crystal & space group & system & functional & computed lowest direct band-gap energy E$_{dir}$ [eV] \\
\hline
rhombohedral RbAuF$_6$ & R-3 & under biaxial strain of -0.5% in the (0001) plane & rSCAN & 2.844 \\